Computed values

When thermal ALD of Ir on Ir(111) using Ir(CH2CHCH2)(CO)3 and (CH3)2NNH2 (doses: 10 Pa for 2 s then 100 Pa for 10 s, with 5 s purges) is calculated with a mean-field microkinetic model on optB88-vdW//rev-vdW-DF2 (worse than guessing on published processes) (remark: this model missed its lab check; the model has no sink for the precursor's carbon, so any that stays limits growth; unlimited, CVD-like growth from an endless supply of gas, with solid C favoured), the net Ir growth per cycle at 300 °C is 20 atoms/nm² and the net Ir growth per cycle at 400 °C is 1400 atoms/nm².